Computed values

alpha-quartz SiO2 (P3221), C on O's site next to P on Si's site, net spin 1 μB at charge +2 and 2 μB at charge +1, in a metastable form at charge +1 by DD-r2SCAN (remark: one charge is never the lowest (negative U); it has rearranged away from the named sites; the pair isn't bound at some charges; one vibration describes it poorly; such values missed their lab check) -> mean number of phonons emitted (Huang–Rhys factor) on relaxing in charge state +2 from the charge +1 geometry 78, 1D effective phonon energy ħΩ, charge +2, +2/+1 CCD 25 meV, mean number of phonons emitted (Huang–Rhys factor) on relaxing in charge state +1 from the charge +2 geometry 200, 1D effective phonon energy ħΩ, charge +1, +2/+1 CCD 16 meV, luminescence band width at 0 K for capture of an electron by the defect with charge +2 0.59 eV, free-to-bound emission linewidth at 0 K (hole capture in charge state +1) 0.51 eV
alpha-Al2O3 (R-3c), nitrogen interstitial defect, μ_tot(q = +2) = 1 μB, μ_tot(q = +1) = 2 μB by HSE06 (remark: the same atoms are lower as another defect; one vibration describes it poorly; from an extrapolated curve; such values missed their lab check) -> mean number of phonons emitted (Huang–Rhys factor) on relaxing in charge state +1 from the charge +2 geometry 110
hexagonal La2O3 (P-3m1), C on O's site, net spin 0 μB at charge +6 and 1 μB at charge +5, in a metastable form at charge +5 by HSE06 (remark: it has rearranged away from the named sites; one charge is never the lowest (negative U); an unsure charge correction; one vibration describes it poorly; such values missed their lab check) -> mean number of phonons emitted (Huang–Rhys factor) on relaxing in charge state +6 from the charge +5 geometry 53, 1D effective phonon energy ħΩ, charge +6, +6/+5 CCD 17 meV, mean number of phonons emitted (Huang–Rhys factor) on relaxing in charge state +5 from the charge +6 geometry 52, 1D effective phonon energy ħΩ, charge +5, +6/+5 CCD 18 meV, luminescence band width at 0 K for capture of an electron by the defect with charge +6 0.38 eV
ordered Hf0.5Zr0.5O2 (Pc), magnesium replacing hafnium neighboring a hydrogen interstitial defect, μ_tot(q = -2) = 1 μB, μ_tot(q = -3) = 0 μB by DD-r2SCAN (remark: one charge is never the lowest (negative U); a lower electronic state was found; the pair isn't bound at some charges; one vibration describes it poorly; such values missed their lab check) -> mean number of phonons emitted (Huang–Rhys factor) on relaxing in charge state -2 from the charge -3 geometry 28, 1D effective phonon energy ħΩ, charge -2, -2/-3 CCD 84 meV, mean number of phonons emitted (Huang–Rhys factor) on relaxing in charge state -3 from the charge -2 geometry 69, 1D effective phonon energy ħΩ, charge -3, -2/-3 CCD 43 meV
Ga1 In1 O4 Zn1 (P2/m), oxygen self-interstitial neighboring the oxygen self-interstitial, ordered cations, spin moment of 0 μB in the 0 charge state and 1 μB in the -1 charge state, with the 0 state in a metastable geometry by DD-r2SCAN (remark: a lower electronic state was found; it has rearranged away from the named sites; one charge is never the lowest (negative U); the pair isn't bound at some charges; one vibration describes it poorly; from an extrapolated curve; such values missed their lab check) -> mean number of phonons emitted (Huang–Rhys factor) on relaxing in charge state -1 from the charge 0 geometry 120
monoclinic Ga2O3, vacancy on the gallium sublattice neighboring a hydrogen interstitial defect, Ga site type: 4 × O at mean 1.84 Å, spin polarization 2 μB at q = +2 and 1 μB at q = +1 by HISS (remark: the same atoms are lower as another defect; one vibration describes it poorly; such values missed their lab check) -> mean number of phonons emitted (Huang–Rhys factor) on relaxing in charge state +2 from the charge +1 geometry 65, 1D effective phonon energy ħΩ, charge +2, +2/+1 CCD 23 meV, mean number of phonons emitted (Huang–Rhys factor) on relaxing in charge state +1 from the charge +2 geometry 82, 1D effective phonon energy ħΩ, charge +1, +2/+1 CCD 33 meV, luminescence band width at 0 K for capture of an electron by the defect with charge +2 0.52 eV
rutile SnO2 (P4_2/mnm), nitrogen replacing oxygen, μ_tot(q = +4) = 1 μB, μ_tot(q = +3) = 2 μB, q = +4 in a metastable atomic configuration by r²SCAN (remark: it has rearranged away from the named sites; the same atoms are lower as another defect; one charge is never the lowest (negative U); one vibration describes it poorly; one charge would lose its carrier to a band; from an extrapolated curve; such values missed their lab check) -> mean number of phonons emitted (Huang–Rhys factor) on relaxing in charge state +4 from the charge +3 geometry 45, mean number of phonons emitted (Huang–Rhys factor) on relaxing in charge state +3 from the charge +4 geometry 100
monoclinic ZrO2 (P21/c), Ni on Zr's site, net spin 2 μB at charge -2 and 1 μB at charge -3 by HSE06 (remark: one vibration describes it poorly; such values missed their lab check) -> mean number of phonons emitted (Huang–Rhys factor) on relaxing in charge state -2 from the charge -3 geometry 54, 1D effective phonon energy ħΩ, charge -2, -2/-3 CCD 24 meV, 1D effective phonon energy ħΩ, charge -3, -2/-3 CCD 18 meV